Computed values

La2Ni17 (R-3m); PBEsol; DOS within ~0.4 eV of EF 1.453 states/eV per atom; spin polarization P close to the Fermi level -42.91 %; arithmetic mean of the Voigt and Reuss shear moduli 77.40 GPa; Young's modulus (Voigt–Reuss–Hill average) 201.3 GPa; C11 275.9 GPa; C12 119.4 GPa